[DFT-r2SCAN] monoclinic NbVS5 (No. 11) (remark: doubtful: it includes the strain energy of another functional's geometry): V2S5–Nb2S5 mixing energy (P21/m endmembers as reference) = 17.34 meV per atom